Relaxed structures from a DFT study of Ru on N's site in free-standing monolayer h-BN

They can include metastable forms and reference structures, such as a clean host or a free molecule. Learned potentials proposed many of the starting structures, and made any amorphous part.

A slab (B81N80Ru, charge -1), relaxed in r2SCAN+rVV10:
162
Lattice="22.4948 0 0 -11.2474 19.4811 0 0 0 16" pbc="T T F"
B 9.996 -0.001 6.912
B 12.499 -0.001 6.913
N 9.997 1.442 6.922
N 12.498 1.442 6.922
B 8.744 2.162 6.95
B 11.248 2.163 6.921
B 13.751 2.162 6.95
N 11.248 3.606 6.924
B 9.996 4.327 6.934
B 12.5 4.327 6.932
N 9.997 5.771 6.93
N 12.498 5.771 6.928
B 8.745 6.492 6.941
B 11.248 6.492 6.924
B 13.751 6.492 6.938
N 8.747 7.936 6.929
N 11.248 7.937 6.92
N 13.748 7.936 6.925
N 16.248 7.936 6.944
B -4.995 8.656 6.94
B 4.995 8.656 6.946
B 7.496 8.657 6.932
B 9.997 8.659 6.924
B 12.499 8.659 6.922
B 15 8.657 6.927
N -4.997 10.101 6.912
N -2.498 10.1 6.913
N 0 10.1 6.917
N 2.499 10.1 6.917
N 4.998 10.101 6.918
N 7.498 10.102 6.923
N 9.998 10.102 6.928
N 12.498 10.102 6.926
N 14.998 10.102 6.917
B -6.247 10.824 6.913
B -3.747 10.821 6.903
B -1.249 10.82 6.901
B 1.249 10.82 6.903
B 3.748 10.821 6.908
B 6.247 10.824 6.919
B 8.747 10.826 6.932
B 11.248 10.827 6.939
B 13.748 10.826 6.928
N -6.248 12.267 6.914
N -3.748 12.266 6.889
N -1.249 12.266 6.878
N 1.25 12.266 6.88
N 3.749 12.266 6.895
N 6.248 12.267 6.92
N 13.747 12.268 6.947
B -7.498 12.992 6.944
B -4.999 12.99 6.905
B -2.499 12.987 6.881
B 0 12.987 6.874
B 2.5 12.987 6.885
B 4.999 12.99 6.911
B 7.499 12.992 6.949
N -4.999 14.432 6.918
N -2.499 14.431 6.881
N 0 14.43 6.869
N 2.5 14.431 6.884
N 4.999 14.432 6.923
B -3.751 15.154 6.906
B -1.25 15.152 6.876
B 1.251 15.152 6.878
B 3.751 15.154 6.91
N -3.75 16.595 6.923
N -1.25 16.595 6.884
N 1.25 16.595 6.885
N 3.75 16.595 6.927
B -2.502 17.317 6.908
B 0 17.316 6.887
B 2.502 17.317 6.911
N -2.501 18.759 6.923
N 0 18.759 6.898
N 2.501 18.759 6.925
B 7.492 -0.001 6.969
B 15.003 -0.001 6.971
N 7.497 1.442 6.981
N 14.998 1.442 6.982
B 6.241 2.161 7.049
B 16.254 2.161 7.049
N 6.247 3.606 7.046
N 8.747 3.606 6.952
N 13.749 3.606 6.951
N 16.248 3.606 7.043
B 7.492 4.325 6.987
B 15.003 4.325 6.984
N 4.998 5.771 7.045
N 7.497 5.771 6.97
N 14.999 5.771 6.966
N 17.498 5.771 7.039
B -3.742 6.488 7.041
B 3.743 6.488 7.046
B 6.243 6.49 6.986
B 16.253 6.49 6.98
N -3.747 7.936 6.971
N -1.248 7.934 6.999
N 1.249 7.934 7.001
N 3.748 7.936 6.976
N 6.247 7.936 6.95
B -2.495 8.653 6.959
B 0 8.653 6.971
B 2.496 8.653 6.963
N 8.748 12.268 6.951
N 11.248 12.268 6.968
B 9.998 12.995 6.986
B 12.497 12.995 6.984
N -7.498 14.432 6.977
N 7.498 14.432 6.982
N 9.998 14.432 7.046
N 12.498 14.432 7.044
B -8.749 15.16 7.047
B -6.251 15.158 6.965
B 6.251 15.158 6.97
N -6.25 16.597 7.007
N 6.25 16.597 7.011
B -5.003 17.319 6.979
B 5.004 17.319 6.982
N -5.002 18.759 7.008
N 5.002 18.759 7.011
B 4.989 0.001 7.108
B 17.506 0.001 7.11
N 5.001 1.442 7.129
N 17.494 1.442 7.13
B 4.989 4.323 7.108
B 17.506 4.323 7.104
N -2.499 5.774 7.121
N 2.5 5.775 7.125
B -1.245 6.484 7.1
B 1.246 6.484 7.102
B 8.749 15.16 7.05
B 11.248 15.164 7.109
N -8.746 16.594 7.129
N 8.746 16.594 7.132
B -7.504 17.325 7.108
B 7.504 17.325 7.111
N 3.753 3.61 7.24
N 18.742 3.61 7.237
N 0 5.768 7.181
N 11.248 16.591 7.243
N -7.502 18.762 7.188
N 7.502 18.762 7.19
B 3.742 2.157 7.282
B 18.753 2.158 7.282
B -2.489 4.327 7.277
B 2.49 4.327 7.28
B -9.995 17.326 7.284
B 9.995 17.326 7.285
B 2.492 0.005 7.417
B 20.004 0.005 7.418
B 0 4.32 7.412
N 2.526 1.445 7.504
N 19.969 1.445 7.503
N -1.264 3.63 7.499
N 1.264 3.63 7.501
N -9.986 18.736 7.505
N 9.986 18.736 7.506
B 1.321 2.206 7.938
B 21.174 2.207 7.936
B 11.248 19.399 7.94
Ru -0.001 1.445 9.131

A slab (B81N80Ru, charge -1), relaxed in HSE06:
162
Lattice="22.4557 0 0 -11.2278 19.4472 0 0 0 16" pbc="T T F"
N 0 14.405 6.848
B 9.978 -0.001 6.896
B 12.478 -0.001 6.897
N 9.98 1.44 6.907
N 12.476 1.44 6.908
B 8.728 2.159 6.939
B 11.228 2.159 6.906
B 13.728 2.159 6.94
N 8.731 3.6 6.941
N 11.228 3.6 6.911
N 13.725 3.6 6.942
B 9.978 4.319 6.921
B 12.478 4.319 6.921
N 9.98 5.761 6.917
N 12.476 5.761 6.917
B 8.729 6.48 6.929
B 11.228 6.481 6.912
B 13.727 6.48 6.929
N 6.236 7.922 6.94
N 8.732 7.923 6.917
N 11.228 7.923 6.908
N 13.724 7.923 6.916
N 16.22 7.922 6.94
B -4.986 8.64 6.936
B 4.986 8.64 6.937
B 7.482 8.642 6.92
B 9.979 8.644 6.911
B 12.477 8.644 6.911
B 14.974 8.642 6.919
N -4.989 10.083 6.904
N -2.494 10.082 6.905
N 0 10.082 6.908
N 2.494 10.082 6.906
N 4.989 10.083 6.905
N 7.484 10.084 6.91
N 9.98 10.085 6.917
N 12.476 10.085 6.916
N 14.971 10.084 6.909
B -6.236 10.805 6.904
B -3.741 10.802 6.893
B -1.247 10.801 6.89
B 1.247 10.801 6.89
B 3.741 10.802 6.894
B 6.236 10.805 6.905
B 8.732 10.807 6.92
B 11.228 10.808 6.929
B 13.724 10.807 6.92
N -6.237 12.246 6.905
N -3.742 12.245 6.876
N -1.247 12.244 6.862
N 1.247 12.244 6.863
N 3.742 12.245 6.877
N 6.237 12.246 6.906
N 8.733 12.247 6.941
N 13.723 12.247 6.94
B -7.485 12.97 6.938
B -4.99 12.967 6.894
B -2.495 12.965 6.865
B 0 12.964 6.856
B 2.495 12.965 6.866
B 4.991 12.967 6.895
B 7.486 12.97 6.939
N -4.991 14.407 6.907
N -2.495 14.406 6.863
N 2.496 14.406 6.864
N 4.991 14.407 6.909
B -3.745 15.128 6.892
B -1.248 15.126 6.857
B 1.248 15.126 6.857
B 3.745 15.128 6.893
N -3.744 16.567 6.911
N -1.248 16.566 6.864
N 1.248 16.566 6.865
N 3.744 16.567 6.913
B -2.498 17.287 6.893
B 0 17.287 6.867
B 2.498 17.287 6.894
N -2.497 18.727 6.909
N 0 18.727 6.879
N 2.497 18.727 6.91
B 7.478 -0.001 6.961
B 14.977 -0.001 6.963
N 7.484 1.439 6.975
N 14.972 1.439 6.976
B 6.229 2.157 7.049
N 6.236 3.6 7.044
N 16.22 3.6 7.045
B 7.478 4.318 6.98
B 14.977 4.318 6.98
N 4.988 5.761 7.044
N 7.483 5.761 6.961
N 14.972 5.761 6.961
N 17.467 5.761 7.043
B -3.735 6.477 7.046
B 3.735 6.477 7.047
B 6.231 6.478 6.979
B 16.225 6.478 6.979
N -3.741 7.922 6.971
N -1.246 7.92 7.002
N 1.246 7.92 7.003
N 3.741 7.922 6.972
B -2.491 8.637 6.958
B 0 8.637 6.97
B 2.491 8.637 6.958
N 11.228 12.247 6.961
B 9.981 12.972 6.98
B 12.475 12.972 6.98
N -7.485 14.407 6.974
N 7.485 14.407 6.976
N 9.98 14.407 7.046
N 12.476 14.407 7.045
B -8.734 15.135 7.049
B -6.24 15.132 6.961
B 6.241 15.132 6.962
N -6.239 16.569 7.006
N 6.239 16.569 7.008
B -4.995 17.289 6.974
B 4.995 17.289 6.976
N -4.993 18.727 7.006
N 4.993 18.727 7.008
B 4.98 0.001 7.115
B 17.476 0.001 7.117
N 4.992 1.439 7.136
N 17.464 1.439 7.138
B 16.226 2.157 7.051
B 4.98 4.316 7.11
B 17.476 4.316 7.111
N -2.495 5.764 7.133
N 2.495 5.764 7.133
B -1.243 6.473 7.11
B 1.243 6.473 7.111
B 8.734 15.135 7.05
B 11.228 15.137 7.112
N -8.731 16.565 7.137
N 8.731 16.565 7.138
B -7.491 17.295 7.115
B 7.491 17.295 7.117
N 3.747 3.604 7.248
N 18.709 3.604 7.249
N 0 5.757 7.196
N -7.489 18.729 7.2
N 7.489 18.729 7.203
B 3.735 2.154 7.293
B 18.721 2.154 7.295
B -2.485 4.319 7.292
B 2.485 4.319 7.292
N 11.228 16.561 7.251
B -9.978 17.296 7.296
B 9.978 17.296 7.297
B 2.487 0.005 7.433
B 19.969 0.005 7.435
B 0 4.312 7.429
N 2.521 1.443 7.519
N 19.935 1.443 7.522
N -1.263 3.623 7.518
N 1.263 3.623 7.518
N -9.969 18.703 7.523
N 9.97 18.703 7.524
B 1.314 2.2 7.951
B 21.142 2.2 7.952
B 11.228 19.37 7.954
Ru 0.001 1.442 9.152

A slab (B81N80Ru, charge -2, net moment 1 μB), relaxed in r2SCAN+rVV10:
162
Lattice="22.4948 0 0 -11.2474 19.4811 0 0 0 16" pbc="T T F"
B 9.996 -0.001 6.903
B 12.499 -0.001 6.903
N 9.997 1.442 6.913
N 12.498 1.442 6.913
B 8.744 2.162 6.943
B 11.248 2.163 6.913
B 13.751 2.162 6.943
N 8.747 3.606 6.946
N 11.248 3.607 6.918
N 13.748 3.606 6.946
B 9.996 4.327 6.928
B 12.499 4.327 6.928
N 9.997 5.771 6.925
N 12.498 5.771 6.925
B 8.745 6.492 6.936
B 11.248 6.492 6.92
B 13.75 6.492 6.936
N 6.247 7.936 6.946
N 8.747 7.937 6.925
N 11.248 7.937 6.917
N 13.748 7.936 6.925
N 16.248 7.936 6.946
B -4.995 8.656 6.943
B 4.995 8.656 6.943
B 7.496 8.657 6.927
B 9.997 8.659 6.92
B 12.498 8.659 6.92
B 15 8.657 6.927
N -4.997 10.101 6.913
N -2.498 10.1 6.914
N 0 10.1 6.917
N 2.499 10.1 6.914
N 4.998 10.101 6.913
N 7.498 10.102 6.917
N 9.998 10.102 6.924
N 12.498 10.102 6.924
N 14.998 10.102 6.917
B -6.247 10.824 6.912
B -3.747 10.822 6.903
B -1.249 10.82 6.9
B 1.249 10.82 6.9
B 3.748 10.822 6.903
B 6.247 10.824 6.912
B 8.747 10.826 6.927
B 11.248 10.826 6.936
B 13.748 10.826 6.927
N -6.248 12.267 6.912
N -3.748 12.266 6.887
N -1.249 12.266 6.874
N 1.25 12.266 6.874
N 3.749 12.266 6.887
N 6.248 12.267 6.913
N 8.748 12.268 6.945
N 13.747 12.268 6.945
B -7.498 12.992 6.943
B -4.999 12.99 6.903
B -2.499 12.987 6.877
B 0 12.987 6.868
B 2.5 12.987 6.877
B 4.999 12.99 6.903
B 7.499 12.992 6.943
N -4.999 14.432 6.914
N -2.499 14.431 6.874
N 0 14.43 6.861
N 2.5 14.431 6.874
N 5 14.432 6.914
B -3.75 15.154 6.9
B -1.25 15.152 6.868
B 1.251 15.152 6.868
B 3.751 15.154 6.9
N -3.75 16.596 6.917
N -1.25 16.595 6.874
N 1.25 16.595 6.874
N 3.75 16.596 6.917
B -2.502 17.317 6.9
B 0 17.317 6.877
B 2.502 17.317 6.9
N -2.501 18.759 6.914
N 0 18.759 6.887
N 2.501 18.759 6.914
B 7.493 -0.001 6.963
B 15.003 -0.001 6.963
N 7.497 1.442 6.976
N 14.998 1.442 6.976
B 6.241 2.161 7.048
B 16.254 2.161 7.048
N 6.248 3.607 7.044
N 16.248 3.607 7.045
B 7.492 4.326 6.983
B 15.003 4.326 6.983
N 4.998 5.772 7.044
N 7.497 5.771 6.966
N 14.998 5.771 6.966
N 17.498 5.772 7.045
B -3.742 6.489 7.048
B 3.743 6.489 7.048
B 6.243 6.49 6.983
B 16.252 6.49 6.983
N -3.747 7.936 6.976
N -1.248 7.934 7.006
N 1.249 7.934 7.006
N 3.748 7.936 6.976
B -2.496 8.653 6.964
B 0 8.653 6.976
B 2.496 8.653 6.964
N 11.248 12.268 6.965
B 9.998 12.994 6.982
B 12.497 12.994 6.982
N -7.498 14.432 6.975
N 7.498 14.432 6.976
N 9.998 14.432 7.044
N 12.498 14.432 7.044
B -8.749 15.16 7.047
B -6.251 15.158 6.963
B 6.251 15.158 6.963
B 8.749 15.16 7.047
N -6.249 16.597 7.005
N 6.25 16.597 7.005
B -5.003 17.319 6.975
B 5.004 17.319 6.975
N -5.001 18.759 7.005
N 5.002 18.759 7.005
B 4.99 0.001 7.11
B 17.506 0.001 7.11
N 5.002 1.442 7.131
N 17.494 1.442 7.131
B 4.99 4.324 7.109
B 17.506 4.324 7.11
N -2.499 5.775 7.131
N 2.5 5.775 7.131
B -1.245 6.485 7.11
B 1.246 6.485 7.11
B 11.248 15.163 7.109
N -8.745 16.593 7.131
N 8.746 16.593 7.131
B -7.503 17.325 7.11
B 7.504 17.325 7.11
N 3.754 3.61 7.244
N 18.742 3.61 7.245
N 0 5.768 7.192
N 11.248 16.59 7.244
N -7.501 18.761 7.192
N 7.502 18.761 7.192
B 3.743 2.158 7.288
B 18.752 2.158 7.288
B -2.49 4.327 7.288
B 2.491 4.327 7.288
B -9.994 17.326 7.287
B 9.995 17.325 7.287
B 2.492 0.004 7.423
B 20.003 0.004 7.423
B 0 4.321 7.424
N 2.527 1.445 7.51
N 19.969 1.445 7.511
N -1.264 3.63 7.511
N 1.265 3.63 7.511
N -9.985 18.736 7.51
N 9.986 18.735 7.51
B 1.322 2.206 7.946
B 21.173 2.206 7.947
B 11.248 19.398 7.946
Ru 0 1.443 9.139

A slab (B81N80Ru, charge +1, net moment 2 μB), relaxed in HSE06:
162
Lattice="22.4557 0 0 -11.2278 19.4472 0 0 0 16" pbc="T T F"
B 7.489 -0.001 7.027
B 9.981 -0.001 6.976
B 12.474 -0.001 6.976
B 14.967 -0.001 7.026
N 7.489 1.44 7.012
N 9.981 1.44 6.962
N 12.475 1.44 6.961
N 14.967 1.44 7.012
B 8.738 2.162 6.98
B 11.228 2.162 6.955
B 13.718 2.162 6.979
N 8.734 3.602 6.98
N 11.228 3.602 6.954
N 13.722 3.602 6.979
B 7.491 4.325 7.021
B 9.982 4.324 6.967
B 12.474 4.324 6.966
B 14.964 4.325 7.02
N 7.487 5.763 7.032
N 9.981 5.764 6.979
N 12.475 5.764 6.979
N 14.969 5.763 7.031
B 8.736 6.485 7.009
B 11.228 6.485 6.986
B 13.72 6.485 7.009
N 8.734 7.924 7.029
N 11.228 7.925 7.01
N 13.722 7.924 7.028
B 9.981 8.645 7.03
B 12.474 8.645 7.03
B -1.247 15.123 7.049
B 1.247 15.123 7.049
N -1.248 16.564 7.02
N 1.248 16.564 7.02
B -2.494 17.284 7.026
B 0 17.284 7.003
B 2.494 17.284 7.025
N -2.496 18.725 7.002
N 0 18.725 6.978
N 2.496 18.725 7.001
N 5.001 1.44 7.123
N 17.455 1.44 7.122
B 6.251 2.163 7.06
B 16.205 2.163 7.059
N 6.241 3.602 7.065
N 16.215 3.602 7.064
B 5.004 4.327 7.145
B 17.452 4.327 7.143
N 4.994 5.763 7.143
N 17.462 5.763 7.142
B 6.244 6.486 7.083
B 16.212 6.486 7.082
N 6.239 7.923 7.086
N 16.216 7.923 7.085
B 4.994 8.644 7.121
B 7.488 8.645 7.061
B 14.968 8.645 7.061
B 17.462 8.644 7.121
N -4.991 10.082 7.113
N 4.991 10.083 7.113
N 7.487 10.085 7.079
N 9.981 10.085 7.063
N 12.475 10.085 7.062
N 14.969 10.085 7.078
B -6.24 10.804 7.098
B -3.744 10.802 7.124
B -1.248 10.801 7.148
B 1.248 10.801 7.148
B 3.744 10.802 7.124
B 6.24 10.804 7.098
B 8.734 10.804 7.085
B 11.228 10.804 7.082
B 13.722 10.804 7.085
N -6.239 12.245 7.109
N -3.743 12.242 7.107
N -1.248 12.24 7.111
N 1.248 12.24 7.111
N 3.743 12.242 7.107
N 6.239 12.245 7.109
N 8.734 12.246 7.121
N 11.228 12.246 7.129
N 13.722 12.246 7.121
B -7.486 12.963 7.129
B -4.991 12.962 7.106
B -2.495 12.962 7.096
B 0 12.961 7.094
B 2.495 12.962 7.095
B 4.991 12.962 7.106
B 7.486 12.963 7.128
N -4.992 14.404 7.106
N -2.496 14.402 7.071
N 0 14.402 7.06
N 2.496 14.402 7.071
N 4.991 14.404 7.105
B -6.237 15.122 7.139
B -3.742 15.123 7.079
B 3.742 15.122 7.078
B 6.237 15.121 7.138
N -3.744 16.565 7.063
N 3.744 16.565 7.062
B -4.988 17.283 7.098
B 4.988 17.283 7.097
N -4.991 18.726 7.081
N 4.991 18.726 7.08
B -6.229 19.445 7.144
B 6.229 19.445 7.143
B 3.775 2.165 7.225
B 18.68 2.165 7.223
N 3.751 3.603 7.247
N 18.705 3.603 7.245
B 3.752 6.487 7.2
B 18.704 6.487 7.199
N -3.745 7.921 7.171
N -1.248 7.915 7.249
N 1.248 7.915 7.249
N 3.745 7.921 7.171
B -2.498 8.642 7.192
B 0 8.641 7.227
B 2.498 8.642 7.192
N -2.495 10.079 7.155
N 0 10.077 7.175
N 2.495 10.079 7.155
B 9.981 12.963 7.152
B 12.475 12.963 7.152
N -7.488 14.407 7.161
N 7.488 14.407 7.16
N 9.981 14.407 7.214
N 12.474 14.407 7.214
B 8.733 15.121 7.215
B 13.723 15.122 7.215
N -6.239 16.565 7.153
N 6.239 16.565 7.152
B -7.481 17.279 7.228
B 7.48 17.278 7.227
N -7.484 18.725 7.249
N 7.484 18.725 7.248
N -2.501 5.761 7.298
N 2.501 5.761 7.299
B -1.252 6.483 7.315
B 1.252 6.483 7.315
B 11.228 15.12 7.261
N -8.735 16.569 7.277
N 8.735 16.569 7.276
N 2.529 1.434 7.367
N 19.926 1.434 7.366
B 2.523 4.335 7.36
B 19.934 4.334 7.359
N 0 5.749 7.385
N 11.228 16.569 7.362
B 9.978 17.275 7.381
B 12.478 17.275 7.381
B -8.71 19.437 7.391
B 8.71 19.436 7.39
N -1.264 3.601 7.547
N 1.264 3.601 7.548
B 0 4.327 7.505
N -9.978 18.734 7.525
N 9.977 18.733 7.524
B 1.376 2.181 7.676
B 21.079 2.181 7.675
B 11.227 19.39 7.731
Ru 0 1.648 9.046

A slab (B81N80Ru, net moment 1 μB), relaxed in HSE06:
162
Lattice="22.4557 0 0 -11.2278 19.4472 0 0 0 16" pbc="T T F"
B 9.98 0 6.917
B 12.476 0 6.918
N 9.981 1.441 6.91
N 12.475 1.441 6.91
B 8.734 2.162 6.934
B 11.228 2.161 6.905
B 13.722 2.161 6.934
N 8.733 3.602 6.932
N 11.228 3.602 6.905
N 13.722 3.602 6.932
B 9.981 4.323 6.916
B 12.475 4.323 6.916
N 9.981 5.764 6.923
N 12.475 5.764 6.922
B 8.733 6.484 6.942
B 11.228 6.485 6.924
B 13.723 6.484 6.942
N 8.733 7.925 6.948
N 11.228 7.926 6.937
N 13.723 7.925 6.948
B 9.98 8.646 6.948
B 12.475 8.646 6.948
N 0 14.404 6.948
B -1.247 15.124 6.945
B 1.248 15.124 6.945
N -1.248 16.565 6.933
N 1.248 16.565 6.934
B -2.495 17.286 6.946
B 0 17.286 6.925
B 2.495 17.286 6.947
N -2.495 18.727 6.939
N 0 18.726 6.913
N 2.495 18.727 6.939
B 7.485 0 6.975
B 14.97 0 6.976
N 7.488 1.441 6.97
N 14.968 1.441 6.97
B 6.243 2.162 7.032
B 16.213 2.162 7.032
N 6.24 3.602 7.026
N 16.215 3.602 7.026
B 7.486 4.323 6.971
B 14.97 4.323 6.97
N 7.486 5.764 6.966
N 14.97 5.764 6.965
B 6.238 6.483 6.996
B 16.218 6.483 6.995
N -3.742 7.921 7.028
N 3.742 7.921 7.029
N 6.238 7.924 6.981
N 16.218 7.924 6.98
B -4.989 8.643 6.995
B -2.493 8.638 7.033
B 2.494 8.638 7.033
B 4.99 8.643 6.996
B 7.485 8.645 6.964
B 14.971 8.645 6.964
N -4.99 10.084 6.982
N -2.494 10.08 7
N 0 10.079 7.01
N 2.494 10.08 7
N 4.99 10.084 6.983
N 7.486 10.086 6.97
N 9.981 10.087 6.965
N 12.475 10.087 6.965
N 14.97 10.086 6.969
B -6.237 10.805 6.977
B -3.742 10.802 6.984
B -1.247 10.801 6.993
B 1.247 10.801 6.993
B 3.742 10.802 6.985
B 6.238 10.805 6.977
B 8.733 10.808 6.976
B 11.228 10.808 6.977
B 13.723 10.808 6.976
N -6.238 12.246 6.984
N -3.743 12.244 6.974
N -1.247 12.242 6.971
N 1.248 12.242 6.972
N 3.743 12.244 6.975
N 6.238 12.246 6.985
N 8.734 12.249 6.999
N 11.228 12.249 7.007
N 13.722 12.249 6.998
B -7.486 12.969 7.002
B -4.99 12.966 6.98
B -2.495 12.963 6.967
B 0 12.963 6.963
B 2.495 12.963 6.967
B 4.99 12.966 6.981
B 7.486 12.968 7.003
B 9.981 12.97 7.024
B 12.475 12.97 7.024
N -7.486 14.409 7.031
N -4.991 14.407 6.987
N -2.495 14.404 6.957
N 2.495 14.404 6.958
N 4.991 14.407 6.988
N 7.487 14.409 7.032
B -6.238 15.128 7.021
B -3.743 15.126 6.971
B 3.743 15.126 6.972
B 6.238 15.128 7.023
N -3.743 16.566 6.973
N 3.743 16.566 6.974
B -4.99 17.287 7.017
B 4.99 17.287 7.019
N -4.99 18.727 7.028
N 4.99 18.727 7.029
B 4.992 0.001 7.117
B 17.463 0.001 7.119
N 5.001 1.441 7.117
N 17.455 1.441 7.118
B 4.993 4.322 7.095
B 17.463 4.322 7.094
N 4.992 5.762 7.052
N 17.464 5.762 7.051
B -3.743 6.48 7.074
B 3.743 6.48 7.076
N -1.246 7.916 7.074
N 1.247 7.916 7.075
B 0 8.637 7.053
N 9.981 14.411 7.074
N 12.475 14.411 7.073
B -8.733 15.132 7.081
B 8.734 15.132 7.083
B 11.228 15.133 7.118
N -6.239 16.569 7.052
N 6.239 16.569 7.054
B -7.485 17.29 7.136
B 7.485 17.29 7.139
N 3.752 3.604 7.224
N 18.704 3.604 7.222
N 0 5.75 7.231
N -2.497 5.76 7.157
N 2.497 5.76 7.159
B -1.246 6.474 7.154
B 1.246 6.474 7.155
N -8.733 16.571 7.151
N 8.733 16.571 7.153
N 11.228 16.571 7.223
N -7.484 18.729 7.207
N 7.484 18.729 7.21
B 3.764 2.162 7.26
B 18.692 2.162 7.26
B 2.501 4.324 7.284
B 19.955 4.324 7.282
B -9.979 17.292 7.265
B 9.979 17.292 7.267
B 2.507 0.001 7.403
B 19.949 0.001 7.405
B 0 4.314 7.425
N 2.54 1.441 7.479
N 19.916 1.441 7.48
N -1.264 3.611 7.499
N 1.265 3.611 7.502
N -9.976 18.723 7.464
N 9.977 18.723 7.466
B 11.228 19.396 7.78
B 1.369 2.198 7.852
B 21.087 2.199 7.851
Ru -0.001 1.506 9.095

A slab (B81N80Ru, charge +1, net moment 2 μB), relaxed in rev-vdW-DF2:
162
Lattice="22.5838 0 0 -11.2919 19.5581 0 0 0 16" pbc="T T F"
B 7.531 0 7.019
B 10.038 0 6.968
B 12.546 0 6.967
B 15.052 0 7.017
N 7.531 1.449 7.008
N 10.038 1.449 6.958
N 12.546 1.449 6.957
N 15.053 1.449 7.006
B 8.787 2.175 6.979
B 11.292 2.175 6.954
B 13.796 2.175 6.978
N 8.784 3.624 6.987
N 11.292 3.624 6.962
N 13.8 3.624 6.986
B 10.039 4.349 6.98
B 12.545 4.349 6.979
B 7.534 4.35 7.032
B 15.05 4.35 7.03
N 10.038 5.797 7.002
N 12.546 5.797 7.001
N 15.054 5.797 7.05
B 8.786 6.523 7.034
B 11.292 6.522 7.012
B 13.798 6.523 7.033
N 11.292 7.97 7.043
B -1.255 15.21 7.044
B 1.255 15.21 7.044
N -1.255 16.659 7.012
N 1.255 16.659 7.011
B -2.509 17.384 7.016
B 0 17.384 6.993
B 2.509 17.384 7.015
N -2.51 18.833 6.992
N 0 18.833 6.968
N 2.51 18.833 6.991
B 5.027 -0.001 7.14
B 17.556 -0.001 7.138
N 5.029 1.449 7.123
N 17.555 1.449 7.12
B 6.286 2.176 7.061
B 16.298 2.176 7.059
N 6.277 3.624 7.072
N 16.307 3.624 7.07
N 7.53 5.797 7.051
B 6.28 6.524 7.103
B 16.304 6.524 7.102
N 6.275 7.97 7.109
N 8.784 7.97 7.059
N 13.8 7.97 7.058
N 16.309 7.97 7.108
B 5.023 8.695 7.141
B 7.531 8.695 7.089
B 10.038 8.695 7.064
B 12.545 8.695 7.063
B 15.053 8.695 7.088
B 17.561 8.695 7.14
N -5.02 10.141 7.131
N 5.02 10.141 7.132
N 7.529 10.143 7.106
N 10.038 10.143 7.097
N 12.546 10.143 7.097
N 15.054 10.143 7.106
B -6.275 10.866 7.12
B -3.765 10.865 7.138
B 3.765 10.865 7.137
B 6.275 10.866 7.12
B 8.784 10.866 7.115
B 11.292 10.866 7.116
B 13.8 10.866 7.115
N -6.275 12.315 7.127
N -3.765 12.313 7.116
N -1.255 12.311 7.116
N 1.255 12.311 7.115
N 3.765 12.313 7.115
N 6.275 12.315 7.126
N 8.784 12.316 7.147
N 13.8 12.316 7.148
B -7.529 13.037 7.148
B -5.019 13.037 7.116
B -2.51 13.037 7.1
B 0 13.037 7.096
B 2.51 13.037 7.099
B 5.019 13.037 7.115
B 7.529 13.037 7.147
N -5.02 14.487 7.109
N -2.51 14.486 7.07
N 0 14.485 7.057
N 2.51 14.486 7.069
N 5.02 14.487 7.108
B -6.273 15.209 7.144
B -3.764 15.21 7.077
B 3.764 15.21 7.076
B 6.273 15.209 7.143
N -3.766 16.66 7.056
N 3.766 16.66 7.054
B -5.017 17.383 7.092
B 5.017 17.383 7.09
N -5.019 18.834 7.073
N 5.019 18.834 7.071
B 3.797 2.178 7.233
B 18.787 2.177 7.232
B 5.032 4.353 7.157
B 17.551 4.353 7.155
N 5.022 5.797 7.16
N 17.561 5.797 7.158
B 3.774 6.525 7.217
B 18.81 6.525 7.216
N -3.766 7.968 7.188
N 3.766 7.968 7.188
B -2.512 8.693 7.207
B 0 8.692 7.24
B 2.512 8.693 7.207
N -2.51 10.138 7.167
N 0 10.136 7.185
N 2.51 10.138 7.167
B -1.255 10.864 7.157
B 1.255 10.864 7.157
N 11.292 12.316 7.161
B 10.038 13.037 7.18
B 12.546 13.037 7.18
N -7.53 14.489 7.174
N 7.53 14.489 7.173
N 10.038 14.489 7.237
N 12.546 14.489 7.237
B -8.782 15.208 7.232
B 8.782 15.208 7.231
N -6.275 16.661 7.152
N 6.275 16.661 7.15
B -7.523 17.378 7.232
B 7.523 17.378 7.23
N -7.526 18.833 7.248
N 7.526 18.833 7.246
N 3.773 3.624 7.26
N 18.811 3.624 7.258
N -2.515 5.796 7.314
N 2.515 5.796 7.315
B -1.259 6.522 7.329
B 1.259 6.522 7.33
N -1.255 7.962 7.263
N 1.255 7.962 7.263
B 11.292 15.206 7.284
N -8.784 16.663 7.289
N 8.784 16.663 7.288
N 2.546 1.443 7.382
N 20.037 1.443 7.381
B 2.538 4.361 7.376
B 20.046 4.361 7.375
N 0 5.784 7.397
N 11.292 16.663 7.384
B 10.033 17.373 7.399
B 12.55 17.373 7.4
B -8.758 19.549 7.401
B 8.758 19.55 7.4
B 0 4.354 7.518
N -10.031 18.838 7.538
N 10.031 18.838 7.537
N -1.271 3.625 7.556
N 1.271 3.626 7.557
B 1.389 2.196 7.712
B 21.195 2.196 7.712
B 11.292 19.494 7.761
Ru 0 1.629 9.046
